First-principles data

RPBE//rev-vdW-DF2 gives AlH2(CH3) adsorbed on Al/Cu-terminated η2-CuAl(001) (axes b < c < a) (remark: the same calculation in rev-vdW-DF2 missed its lab check on binding energies) a ΔG of adsorption at 200 °C and a pressure of 10 Pa, harmonic adsorbate model of -0.39 eV, a ΔG of adsorption at 300 °C and a pressure of 10 Pa, harmonic adsorbate model of -0.12 eV and a ΔG of adsorption at 400 °C and a pressure of 10 Pa, harmonic adsorbate model of 0.14 eV.

RPBE//rev-vdW-DF2 predicts that CH$_2$CCHNCH$_2$ adsorbed on Al/Cu-terminated θ-CuAl$_2$(101) (remark: the same calculation in rev-vdW-DF2 missed its lab check on binding energies) has a ΔG of adsorption at 200 °C and a pressure of 10 Pa, harmonic adsorbate model of 0.07 eV, a ΔG of adsorption at 300 °C and a pressure of 10 Pa, harmonic adsorbate model of 0.39 eV and a ΔG of adsorption at 400 °C and a pressure of 10 Pa, harmonic adsorbate model of 0.70 eV.

r2SCAN+rVV10//rev-vdW-DF2 predicts that NiCp2 adsorbed on Al-terminated Ni2Al3(10-11) (remark: the same calculation in rev-vdW-DF2 missed its lab check on binding energies) has a ΔG of adsorption at 200 °C and a pressure of 10 Pa, harmonic adsorbate model of -0.20 eV, a ΔG of adsorption at 300 °C and a pressure of 10 Pa, harmonic adsorbate model of 0.09 eV and a ΔG of adsorption at 400 °C and a pressure of 10 Pa, harmonic adsorbate model of 0.37 eV.